surface-hydroxylated bixbyite-structured In2O3(111) bearing 3.4 bridge-bonded OH per nm², surface O atom (bonded to H and 2 In; level with the surface's top heavy atom; one of 3 alike)
functional: PBEsol ΔSCF on r²SCAN+rVV10 geometries
O 1s XPS binding energy on the vacuum scale with single-line experimental calibration: 535.41 eV
XPS chemical shift of O 1s from the substrate component: 1.35 eV

a free-standing (101) film of 5 cation layers cut from tetragonal (P42/nmc) Hf0.5Zr0.5O2, indexed on a 3.6 × 3.6 × 5.2 Å cell, Hf and Zr in alternate planes, with 4 HF taken up on each face per 45 Å² cell
functional: r²SCAN+rVV10
remark: not checked against measurements; it may have no barrier to the lower form; sensitive to the arrangement of H; only metastable; the k-mesh can miss a band edge
ionisation energy I measured to the upper of the slab's two vacuum levels: 7.38 eV
ionization energy of the surface with the lower vacuum level: 7.35 eV
χ (face with higher E_vac): 2.37 eV
lower-vacuum-level-side electron affinity: 2.34 eV
computed band gap (counting any surface states): 5.00 eV

loss of one I atom from adsorbed AlFI2 to the surface, forming AlFI* and I*, on Al-terminated Al3Ti(110)
functional: r²SCAN+rVV10//rev-vdW-DF2
remark: the same calculation in rev-vdW-DF2 missed its lab check
E_TS − E_IS, with the adsorbed reactant as initial state: 0.21 eV
E_TS relative to the gas-phase reactant: -2.34 eV

unsupported 6-cation-layer slab model of the rutile (P42/mnm) TiO2 (101) surface, 2×1 supercell, 2 HCl adsorbed on each surface per 50 Å² cell
functional: one-shot HSE06 on r²SCAN+rVV10 orbitals and geometries
remark: not checked against measurements; these methods wrongly put other TiO2 phases below rutile
0 K formation energy E_f relative to bulk rutile (P42/mnm) and HCl(g): 52.0 meV per cation

a single W adatom on W(110) with Mn in a quarter of its top layer
functional: PBEsol
remark: not checked against measurements; the added element's arrangement is assumed
adatom migration barrier for hopping in the most favorable direction: 1.610 eV
exchange diffusion barrier with a surface atom: 1.910 eV

melt-quenched amorphous InGaZnO4 (quench rate 270 K/ps), O atom (bonded to 1 In, 1 Ga and 2 Zn; 3.09 Å from the defect) at an O vacancy (charge +2; the missing O was bonded to 3 In; nearest metals In at 2.3 Å, In at 2.5 Å, In at 2.7 Å, In at 3.2 Å and Ga at 3.5 Å)
functional: LAK on r²SCAN geometries
remark: such values missed their lab check; a learned potential made the glass
¹⁷O QCC (C_Q): -3.12 MHz

Si, As_Si-V_Si pair, in the lowest-energy configuration along its migration path
functional: HSE06
remark: the same calculation in r2SCAN missed its lab check
relaxation volume ΔV_rel of the -1 charge state, Fermi energy at the valence band edge: -13.4 Å³
relaxation volume (charge state -1, electron reservoir at the CBM): -10.5 Å³

hydroxylated monoclinic ZrO2 (-111) facet with 4.5 μ-OH groups per nm², surface Zr atom (bonded to 6 O, and to O of the adsorbate; 1.6 Å below the adsorbate-free surface's top heavy atom) beside reacted tBuCOOH (split into C5H9O2 (on Zr) and H (on O)), adsorption density 0.75 nm⁻²
functional: HSE06 ΔSCF on r²SCAN+rVV10 geometries
remark: its lab check passed, but had no case like this; its calibration, in a metal, may not carry over; other products may be lower; less sure for a transition metal in a compound
Zr 3d5/2 binding energy (referenced to the vacuum level of the adsorbate-free surface, calibrated to one measured line): 186.11 eV

OH-terminated amorphous Al2O3 (7.2 OH nm⁻²), reaction O-H* + MoO2Cl2 → O-MoO2Cl* + HCl at a full inhibitor layer of 1-octanethiol (bound by OctSH + OH* → C8H17S* + H2O; 4.5 per nm²), less one molecule per cell,, 1.11 nm² supercell, gas pressure 10 Pa
functional: transition-state theory on rev-vdW-DF2//r²SCAN+rVV10
remark: not checked against measurements; one patch of a glass that a learned potential made; the slab has a lower form; with estimated vibrations
decadic logarithm of the rate coefficient in s⁻¹ for reaction out of the adsorbed state at 400 °C: 6.8

tBuOH adsorbed on TiN(111), with a full layer of NH in the places of the next N, associative (non-dissociative) adsorption at 1.08 nm⁻²
functional: rev-vdW-DF2
remark: not checked against measurements; an idealized termination
adsorption energy (negative if bound): -0.47 eV

dried amorphous SiO2, with strained, exposed Si and 1.4 free OH per nm², reaction [C6H5N]H* + HfCl4 → [C6H5N]HfCl3* + HCl at a full inhibitor layer of aniline (bound by aniline → C6H6N* + H*; 1.4 per nm²), 1.45 nm² cell, gas at 10 Pa
functional: transition-state theory on r²SCAN+rVV10
remark: not checked against measurements; from a constrained structure, not a true saddle; one patch of a glass that a learned potential made; the slab has a lower form; with estimated vibrations
log10(A / s⁻¹) for the reaction from the adsorbed state at 250 °C: 13.1
decadic logarithm of the rate coefficient in s⁻¹ for reaction out of the adsorbed state at 250 °C: -2.2

O interstitial in amorphous In-Zn-O (In:Zn = 1:3), at a site where it rests at charge 0 as a peroxide ion, with O bonded to Zn at 2.06 Å, Zn at 2.06 Å, In at 2.40 Å, and O bonded to Zn at 1.96 Å, Zn at 2.16 Å, Zn at 2.24 Å
functional: HISS
remark: a learned potential made the glass; not checked against measurements, and a related check on crystals missed; a single hole may be bound too weakly; one site in one model; includes a lasting rearrangement of the glass; a lower form of another sort isn't counted
defect correlation energy U_eff: -2.11 eV